Crystal; Space group; Theory; Remark; Result
Cd4MgTe5; I-4m2; PBEsol; -; "hole mass (harmonic mean over directions) 0.199 m_e; shear modulus (Hill average) 13.55 GPa; Young's modulus (Hill average) 36.55 GPa; elastic constant C11 62.44 GPa; elastic constant C12 24.00 GPa"
CsLiZrF6; P312; MVS; -; hole mass (harmonic mean over directions) 2.625 m_e
Mg4S2SeTe; C2/m; PBEsol; doubtful; hole mass (harmonic mean over directions) 0.337 m_e
Sr4ZnS5; I4/mmm; r2SCAN; -; hole mass (harmonic mean over directions) 0.871 m_e
Sr2ScBiO6; I4/m; TASK; doubtful; hole mass (harmonic mean over directions) 2.240 m_e
CuGaSTe; I212121; r2SCAN; -; hole mass (harmonic mean over directions) 0.240 m_e
Ca2CdZn2Te5; I-4m2; AM05+U; -; hole mass (harmonic mean over directions) 0.490 m_e
Mg2Cd2S3Se; P3m1; r2SCAN; -; hole mass (harmonic mean over directions) 0.502 m_e
K2Ba2GaBO6; Cm; SCAN; doubtful; hole mass (harmonic mean over directions) 5.620 m_e
Li2AcBSeS3; Cm; r2SCAN; -; "hole mass (harmonic mean over directions) 0.747 m_e; highest zone-centre vibration of the computed cell 625.1 cm⁻¹; energy of mixing from Li2AcBS4 and Li2AcBSe4 in the I-42m structure 3.175 meV/atom"
CsK2BiF6; R3; r2SCAN; doubtful; hole mass (harmonic mean over directions) 8.082 m_e
KCaClBr2; Cmcm; LDA; -; "hole mass (harmonic mean over directions) 1.147 m_e; shear modulus (Hill average) 13.55 GPa; Young's modulus (Hill average) 34.99 GPa; Poisson's ratio (Hill average) 0.291; longitudinal speed of sound in a polycrystal 3.767 km/s; transverse speed of sound in a polycrystal 2.043 km/s"
KGaPo2; I4/mcm; r2SCAN; -; hole mass (harmonic mean over directions) 0.513 m_e
K2SCl6; Fm-3m; r2SCAN; -; hole mass (harmonic mean over directions) 1.929 m_e
AgGaP2Se5S; P1; HLE17; doubtful; hole mass (harmonic mean over directions) 0.925 m_e
BaSn3Te4; Pm-3m; r2SCAN; -; hole mass (harmonic mean over directions) 0.071 m_e